At the hybrid DFT (HSE06) level, cubic TaZrMn4 (F-43m, No. 216) (at the lattice parameters of HfZrMn4) shows a net spin moment of 1.82 μB/atom.

At the DFT (r2SCAN) level, rhombohedral Sn3NO4F3 (R3, No. 146) shows an average electron effective mass of 1.90 mₑ.

According to hybrid DFT (HSE06), orthorhombic HfGe2TiO8 (Cmmm, No. 65) has a calculated minimum direct band gap of 3.101 eV.

According to DFT (r2SCAN), monoclinic InGa2BAs4 (Pm, No. 6) has a cell volume per atom of 21.7 Å³/atom.

According to DFT (r2SCAN), rhombohedral ordered MgS0.75Te0.25 (R3m, No. 160) has a calculated minimum direct band gap of 1.848 eV.

According to DFT (r2SCAN), tetragonal Zr2N (I41/amd, No. 141) (+4.5% equibiaxial strain in (001), other strain components zero) has a min. optical phonon freq. at Γ (imag. as negative) of 147.4 cm^-1.

At the vdW-DF2 level, orthorhombic GaAlB2P4 (Amm2, No. 38) (-2% (001) biaxial strain) shows an E_strained − E_unstrained of 8.691 meV atom⁻¹ and a mean biaxial stress (tension positive) of -4.241 GPa.

At the HSE06+D3(BJ) level, monoclinic BiSbS2Te (P2/m, No. 10) shows an isotropic shear modulus μ (Hill approximation) of 25.34 GPa, a Hill-averaged Young's modulus of 63.38 GPa, a max. Γ phonon freq. (computed cell) of 269.6 cm^-1 and an isotropic Poisson ratio (VRH) of 0.251.

At the DFT (r2SCAN) level, PdB4 (R-3m) shows a cell volume per atom of 8.2 Å³/atom.

According to hybrid DFT (HSE06), cubic Cr2Ni (Fd-3m, No. 227) (remark: without LO-TO splitting) has a top zone-centre optical mode of 278 cm^-1.

At the DFT (LDA) level, C (Fd-3m) (+2.4% uniaxial strain along [111]) shows a calculated electronic band gap of 4.07 eV. Experiment gives unstrained C (diamond, Fd-3m) a band gap of 5.3 eV (0 K).

At the DFT (r2SCAN) level, tetragonal Ag2CdSiSe4 (I-42m, No. 121) shows a cell volume per atom of 25.7 Å³/atom.